First-principles data

OH-terminated α-cristobalite SiO$_{2}$(101) with 4.9 single Si-OH groups per nm², band of the antisymmetric N-C stretch of CH3 bonded to N (mixed with the rock of CH3 bonded to N; 3 modes per cell) at the reacting site after the step O-H* + Mo(NMe2)4 → O-Mo(NMe2)3* + HNMe2, simulation cell of 1.6 nm²; DFT (PBEsol) (remark: such values missed their lab check in r2SCAN+rVV10; the product may have lower forms); harmonic wavenumber (intensity-weighted mean): 1156 cm-1